## chalcopyrite zinc tin antimonide, Pb-on-Zn substitution, 1-in-10 replacement
PBEsol results
remark: doubtful
energy of substitution: 1.0 eV

## Ba2P7Br (space group P21/m), Ge substituting for P (site 5 of 5), 1 in 28
PBEsol results
remark: doubtful
energy of substitution: 1.2 eV

## hexagonal delafossite YCuO₂, Ge-on-Cu substitution, 1-in-8 replacement
r2SCAN results
energy of substitution: 0.9 eV

## lanthanum antimonide La₃Sb (space group Pm-3m), Ge-on-Sb substitution, 1-in-8 replacement
r²SCAN+SOC results
remark: doubtful: it includes the strain energy of another functional's geometry
energy of substitution: 1.1 eV